First-principles data

Fe7Ni (R-3m) by OFR2 -> average DOS within approximately ±0.4 eV of the Fermi level 0.873 states/eV per atom, spin polarisation in the vicinity of the Fermi level -14.48 %, highest spin magnetic moment among all atomic sites 2.649 μB
Fr2Se3 (Cmc21) by HSE06 -> computed minimum direct band gap 1.807 eV
Sc4TiSb5(110) (I4/mmm), 11.5 Å film by vdW-DF2 -> WF 4.36 eV
Sc5HfN4 (C2/m) by SG4 -> average DOS within approximately ±0.2 eV of the Fermi level 0.404 states/eV per atom
HfTi2V2N5(110) (I4/mmm), 6.3 Å film by LDA -> average DOS within approximately ±0.2 eV of the Fermi level 0.646 states/eV per atom
NiCu4Al2 (Cm) by PBEsol -> B_0 154 GPa
ZnCd5S2SeTe3 (Cm) by HSE06 -> mass density 5.372 g/cc, ⟨d_NN⟩ 2.602 angstrom, cell length a 14.56 angstrom, unit-cell edge length b 4.388 angstrom, unit cell dimension c 12.36 angstrom, β angle of the conventional unit cell 115.4 deg
CoSiGe (F-43m) by PET-OMat-S (machine-learned potential) -> elastic-constant Debye temperature T_D 405.4 K
ZrTiSe4 (P2/m), Rh substituting for Ti, 25% Rh by optB88-vdW -> average DOS within approximately ±0.4 eV of the Fermi level 0.274 states/eV per atom
Ca2Rh3Zn (R-3m) by HSE06 -> average DOS within approximately ±0.4 eV of the Fermi level 0.428 states/eV per atom
SrCaU2O8 (P2/m) by PBEsol -> S-wave velocity of the polycrystalline material 2.849 km/s, elastic-constant Debye temperature T_D 403.4 K
HfV2P(100) (Cmcm), 8.3 Å film by r2SCAN+D3(BJ)-ATM -> computed VBM–CBM gap 0.00 eV
AgIn6Au5Sn3 (P1), substitutional gallium on the indium site (GaIn) (site 1 of 6), 1 in 12 by mBEEF -> average DOS within approximately ±0.4 eV of the Fermi level 0.325 states/eV per atom
RuAl2(010) (Fddd), 12.0 Å film by PBEsol -> WF 4.83 eV
Zr7TiN8 (P4/mmm), neutral zirconium vacancy defect (VZr) (site 2 of 3), 32-atom cell, from the pure elements by SevenNet-l3i5 (machine-learned potential) -> defect formation enthalpy ΔH_f 3.29 eV
CaY2Cu (P4/mmm), (110) surface, 7.4 Å film by PET-OMAD-S (machine-learned potential) -> γ_surf 0.76 J/m²
Mg2Sc2Ag3(0001) (R-3m), 7.1 Å film by vdW-DF -> WF 3.21 eV
Li4Sr4BiSb3 (I4mm) by PET-MAD-S 1.6 (machine-learned potential) -> volume 28.1 Å3/atom
NbVN2 (P-6m2), substitutional boron on the nitrogen site (B_N) (next to 6 V), 1 in 24 by TM -> average DOS within approximately ±0.4 eV of the Fermi level 0.371 states/eV per atom
Fe4Pt3Pd (P4/mmm), neutral palladium vacancy defect (VPd), 32-atom cell by WC -> average DOS within approximately ±0.4 eV of the Fermi level 0.768 states/eV per atom, spin polarisation in the vicinity of the Fermi level -48.22 %, net μ_spin per cell 52.74 μB, highest spin magnetic moment among all atomic sites 2.942 μB
Ti3Pt2NiGe3 (P3m1) by r2SCAN+rVV10 -> harmonic mean of the directional hole effective masses 0.765 m_e
MgCd2S3(100) (Cmc21), 6.1 Å film by PBEsol -> EA 3.83 eV
orthorhombic zinc silicon nitride, substitutional gold on the silicon site (AuSi), 1 in 8 by M05 (remark: doubtful) -> computed largest E_g near the Fermi energy 2.381 eV
TiMo3S5Se3 (P3m1), P substituting for Se (site 3 of 3), 1 in 9 by MS-B86bl (remark: doubtful: it includes the strain energy of another functional's geometry) -> substitution energy 1.38 eV
Cu3AgO4 (Fmmm) by SevenNet-0 (machine-learned potential) -> G_VRH 18.07 GPa, Young's modulus (Voigt–Reuss–Hill average) 51.77 GPa, ω_max(Γ) of the simulation cell 451.3 cm-1, enthalpy of mixing ΔH_mix from the P42/mmc end members AgO and CuO -4.672 meV/atom, Poisson's ratio ν_H in the Hill approximation 0.433, isotropic aggregate V_P 4.950 km/s
AsP3 (Cm), 2D form, 4 layers by HSE06+D3(BJ) (remark: doubtful) -> ionization potential 5.83 eV
Mg5Y (R32), neutral magnesium antisite on the yttrium site (MgY), 24-atom cell by r2SCAN -> average outward displacement of the defect's nearest neighbors -0.045 angstrom, maximum host-atom displacement 0.075 angstrom
Y8PSe4S3 (R-3m), neutral Se interstitial, 32-atom cell, from the pure elements by TM (remark: doubtful: it includes the strain energy of another functional's geometry) -> defect formation enthalpy ΔH_f 2.44 eV
HfPd2Ag(110) (P4/mmm), 4.8 Å film by N12 (remark: doubtful: it includes the strain energy of another functional's geometry) -> γ_surf 1.42 J/m²
Ca2Pt6Si3 (P31m) by LDA -> average DOS within approximately ±0.4 eV of the Fermi level 0.393 states/eV per atom
Sc2RuIr (Fm-3m), (110) surface, 4.5 Å film by PBEsol -> average DOS within approximately ±0.2 eV of the Fermi level 1.187 states/eV per atom
AgCu8Se6 (R-3), neutral copper vacancy defect (VCu) (7-fold site), 30-atom cell by HSE12s -> average DOS within approximately ±0.4 eV of the Fermi level 0.473 states/eV per atom